DFT results

r2SCAN+rVV10 run on Bi2 O1 S2 [C2/m, no. 12], at T = 300 K finished: phonon frequency at 50% of cumulative κ_lat (grain size 100 nm) = 46 cm⁻¹, phonon frequency at 90% of cumulative κ_lat (grain size 100 nm) = 375 cm⁻¹
r2SCAN run on AlF3 [Im-3], at 600 K finished: 50% quantile of the κL-weighted phonon frequency distribution = 193 cm⁻¹, 90% quantile of the κL-weighted phonon frequency distribution = 480 cm⁻¹